Calculated properties

Crystal & System & Theory & Remark & Number of contacts per unit area between film Ti and electrode Ni atoms [per nm²] & d$_{min}$(Ti_film–Ni_electrode) [Å] & Average Ti(film)–Ni(electrode) contact distance [Å] \\
\hline
tetragonal PbZr$_{0.5}$Ti$_{0.5}$O$_{3}$(001) thin film (space group P4mm) with nickel (001) top and bottom electrodes shorted together & 16 cation planes thick, ending in (Zr,Ti)O2 below and PbO above, ordered alloy, fcc Ni strained to fit the film, single domain, polarized toward the top interface, at the interface that the polarization points away from & r²SCAN+rVV10 & not checked against measurements & 12.6 & 2.91 & 2.93 \\